Simulation summary

rev-vdW-DF2 gives one gallium atom incorporated on the ruthenium sublattice of RuAl at 4.2 Å below the Al/Ru-terminated (110) face a Ga height above the topmost atoms of the clean surface of -4.15 angstrom, a distance of Ga from the ideal lattice position of 0.08 angstrom, a nearest Ga–Al separation of 2.69 angstrom, a nearest Ga–Ru separation of 2.83 angstrom, a net Bader charge of Ga of -0.47 e and a maximum atomic displacement d_max in the host of 0.17 angstrom.
GGA-PBEsol gives a Co_Ni center in cubic NiAl (space group Pm-3m) (remark: not checked against measurements; it's magnetic in only some functionals) a defect formation energy relative to the lowest-energy Co site at the Ni-rich limit where a native defect becomes spontaneous of 0.00 eV, a defect formation energy relative to the lowest-energy Co site at the Al-rich limit where a native defect becomes spontaneous of 0.00 eV and an E_f − E_f,min for Co sites at mid-range chemical potentials of 0.00 eV.